rhombohedral Hf<sub>2</sub>Te<sub>3</sub> (R-3, rhombohedral) | r2SCAN | bulk modulus B<sub>0</sub>: 58 GPa
orthorhombic PZT 20/80 (Cmm2, orthorhombic) | G0W0 with the Bethe-Salpeter equation (from r²SCAN) | computed E<sub>g</sub>^opt (G0W0+BSE): 3.20 eV | computed binding energy of the exciton associated with the optical gap: 0.43 eV
hexagonal Mn<sub>6</sub>Si<sub>2</sub>B (P-62m, hexagonal) | r2SCAN | formation enthalpy: -0.31 eV atom⁻¹
tetragonal lead disulfide (I4/mcm, tetragonal) | HSE06 with spin-orbit coupling | computed E<sub>g</sub>: 0.26 eV